Computed values

Q: What does r²SCAN with HSE06 band edges give for Cl_O in O22Sn5W8 [No. 176] (2a site (0, 0, 0.25), most favorable growth conditions for the defect) (remark: further charges may be stable)?
A: The formation energy with Fermi level at valence band top (charge +1) is -0.47 eV.

Task: estimate the DFT (r2SCAN) result for Al2IrRh [No. 225].
Answer: permittivity at 633 nm (ε1) 0.42

Task: estimate the HSE06 with spin–orbit coupling result for p-type conduction in CdIn4Sb4Se [No. 160].
Answer: highest power factor over relaxation time (300 K) 2.5 ×10¹⁰ W/(m K² s), highest power factor over relaxation time (600 K) 7.3 ×10¹⁰ W/(m K² s) and highest power factor over relaxation time (900 K) 14 ×10¹⁰ W/(m K² s)

Q: What does r²SCAN+rVV10 with HSE06 band edges give for Pnma SnS(100) on P21/c Ba3As14(010) (remark: this method missed its lab check)?
A: The conduction offset (film less substrate) is 0.17 eV.